First-principles data

orthorhombic yttrium chromium titanium oxide (YCrTiO5) (No. 55) by r²SCAN+U => largest spin moment within a sphere 2.36 μB, best other order less best altermagnet -20 meV per magnetic atom
hexagonal scandium cobalt boride (Sc2Co12B7) (No. 174) by r2SCAN => largest spin moment within a sphere 0.92 μB
LaCo2PN (Cmcm) by r2SCAN => largest spin moment within a sphere 1.40 μB, mean spin splitting in the top 1 eV of filled states 0.049 eV, mean spin splitting in the bottom 1 eV of empty states 0.063 eV, largest spin polarisation of a current 18 %, best other order less best altermagnet 14 meV per magnetic atom
orthorhombic cobalt(II) carbonate (No. 63) by r²SCAN+U => largest spin moment within a sphere 2.64 μB, mean spin splitting in the top 1 eV of filled states 0.045 eV, mean spin splitting in the bottom 1 eV of empty states 0.012 eV, best other order less best altermagnet 3.3 meV per magnetic atom
CdRhNpO6 (P-31c) by r2SCAN => largest spin moment within a sphere 1.07 μB
Li2FeTiO4 (Cc) by r²SCAN+U => largest spin moment within a sphere 3.41 μB, best other order less best altermagnet -48 meV per magnetic atom
Y3MnTe (P21/m) by r²SCAN+rVV10 => largest spin moment within a sphere 3.54 μB
K3US4 (P2/c) by r²SCAN+rVV10 => largest spin moment within a sphere 1.19 μB
cubic nickel silver oxide (Ni3AgO) (No. 221) by r2SCAN => largest spin moment within a sphere 0.50 μB
orthorhombic SrGe2F11 (No. 46) by r2SCAN => largest spin moment within a sphere 0.44 μB, mean spin splitting in the top 1 eV of filled states 0.003 eV, mean spin splitting in the bottom 1 eV of empty states 0.00 eV, best other order less best altermagnet 0.0 meV per magnetic atom
triclinic copper manganese oxide (Cu5Mn2O10) (No. 2) by r²SCAN+U => largest spin moment within a sphere 1.50 μB
orthorhombic intermetallic MnPt2Cu5 (No. 55) by r2SCAN => largest spin moment within a sphere 3.98 μB, mean spin splitting in the top 1 eV of filled states 0.042 eV, mean spin splitting in the bottom 1 eV of empty states 0.081 eV, largest spin polarisation of a current 6 %, best other order less best altermagnet 4.0 meV per magnetic atom
trigonal barium gallium iridium oxide (BaGaIrO6) (No. 149) by r2SCAN => largest spin moment within a sphere 0.64 μB
Ni4PdCu7 (P-1) by r2SCAN => largest spin moment within a sphere 0.44 μB
monoclinic intermetallic TiAu2Zn3 (No. 12) by r2SCAN => largest spin moment within a sphere 0.77 μB
monoclinic calcium gallium ruthenium oxide (Ca2GaRuO6) (No. 14) by r2SCAN => largest spin moment within a sphere 1.55 μB, best other order less best altermagnet -0.7 meV per magnetic atom
rhombohedral copper iron sulfide (CuFe2S4) (No. 160) by r2SCAN => largest spin moment within a sphere 1.79 μB
MnGa5 (I4/mcm) by r2SCAN => largest spin moment within a sphere 2.92 μB
tetragonal intermetallic FePt12Zn3 (No. 123) by r2SCAN => largest spin moment within a sphere 3.54 μB
monoclinic AgRu(SO4)2 (No. 12) by r2SCAN => largest spin moment within a sphere 0.62 μB
monoclinic dimanganese nitride (No. 12) by r2SCAN => largest spin moment within a sphere 3.14 μB [experiment: Mn2N (orthorhombic, Pbcn): ordered moment 1.6 μB (for Mn, 120 K)]
monoclinic scandium iron carbide (Sc2Fe2C3) (No. 12) by r2SCAN => largest spin moment within a sphere 1.52 μB
monoclinic intermetallic Ba3Rh4Cu2 (No. 12) by r2SCAN => largest spin moment within a sphere 0.47 μB
monoclinic magnesium vanadium oxide (MgV4O8) (No. 5) by r²SCAN+U => largest spin moment within a sphere 1.39 μB, best other order less best altermagnet -19 meV per magnetic atom